Computed values

crystal, space group, system, functional, specific surface energy [J/m^2]
hexagonal YRu3B2, "P6/mmm, No. 191", "(11-20)-oriented surface, terminated by half a plane of Ru, with YRuB2 beneath", r2SCAN, 2.31
orthorhombic Hg2BeTe3, "Cmc21, No. 36", "(100)-oriented surface, Hg-terminated, with Te beneath", r2SCAN+rVV10, 0.25
cubic Sr2Si, "Fm-3m, No. 225", "(331)-oriented surface, Sr-terminated, with Si beneath", r2SCAN, 0.58
wurtzite-stannite Cu2ZnSnS4, -, "(110)-oriented surface, S-terminated, with Zn beneath", r2SCAN, 0.34
triclinic AgTe2Se4, "P-1, No. 2", "(010)-oriented surface, terminated by half a plane of Ag, with Se beneath", r2SCAN+rVV10, 0.29
hexagonal Y3CuGeS7, "P63, No. 173", "(10-10)-oriented surface, terminated by half a plane of Cu, with 2 S beneath", r2SCAN, 0.72
tetragonal TlEuMo2O8, "P4/nnc, No. 126", "(201)-oriented surface, terminated by O (out of Mo2O2), with O, half a plane of Mo2O2, O, O, TlEu, O, O, O, Mo2O (out of Mo2O2) and O beneath", r2SCAN, 0.41
C15 HfW2, "Fd-3m, No. 227", "(111)-oriented surface, terminated by half a plane of W, with Hf beneath", r2SCAN, 3.46
rhombohedral MgMn(CO3)2, "R-3, No. 148", "(10-11)-oriented surface, terminated by half a plane of MgO2, with CO beneath", r2SCAN+U, 0.91
tetragonal PrAsSe, "P4/nmm, No. 129", "(101)-oriented surface, Se-terminated, with As beneath", r2SCAN, 0.78
Rb2SnTe5, I4/mcm, "(101) surface, ending in half a plane of RbTe over Te", r2SCAN+rVV10, 0.43
alpha-LiErO2, -, "(001)-oriented surface, O-terminated, with LiEr beneath", r2SCAN, 0.84
orthorhombic RbAgUS3, "Cmcm, No. 63", "(010)-oriented surface, Rb-terminated, with 2 S beneath", r2SCAN+rVV10, 0.50
PbIn2S4, Pnma, "(100) surface, ending in S over In", r2SCAN, 0.40
orthorhombic CaPd5P2, "Immm, No. 71", "(103)-oriented surface, P-terminated, with 2 Pd beneath", r2SCAN, 1.06
monoclinic Bi2Ge2O7, "C2/m, No. 12", "(110)-oriented surface, O-terminated, with O and Bi beneath", r2SCAN, 0.53
trigonal CaZrTeO6, "P-31c, No. 163", "(10-12)-oriented surface, O-terminated, with O, O and O beneath", r2SCAN, 0.98
hexagonal Zr2Al3C4, "P63/mmc, No. 194", "(10-10)-oriented surface, terminated by Al2C (out of Al4C4), with AlC2 (out of Zr2AlC2), 2 Zr (out of Zr2AlC2), Al2C3 (out of Al4C4) and Zr2AlC2 beneath", r2SCAN, 2.16
hexagonal LaAg3Al2, "P6/mmm, No. 191", "(0001)-oriented surface, terminated by half a plane of Ag, with LaAl2 beneath", r2SCAN, 1.24
cubic ZnMn2S4, "Fd-3m, No. 227", "(111)-oriented surface, terminated by half a plane of Mn, with Zn beneath", r2SCAN, 0.62
cubic Ba2ZrTaO6, "Fm-3m, No. 225", "(110)-oriented surface, terminated by half a plane of O, with Ba2ZrTaO2 beneath", r2SCAN, 1.45
triclinic C18H36La2O18S6, "P-1, No. 2", "(01-1)-oriented surface, terminated by H (out of CH2), with O, H (out of H2S), half a plane of H, HS (out of H2S), CH (out of CH2) and CO beneath", r2SCAN+rVV10, 0.30
monoclinic SrO2, "C2/c, No. 15", "(10-1)-oriented surface, O-terminated, with Sr beneath", r2SCAN, 0.49
HoNiGe2, Cmcm, "(001) surface, ending in HoNiGe2 over HoNiGe2", r2SCAN, 1.06